Computed values

At the r2SCAN+D3(BJ)-ATM level, a S_{Br} center in NbBr₂I₂ (Immm) (1 in 12) shows a total magnetic moment per cell of 1 μB and a largest on-site spin moment of 0.534 μB.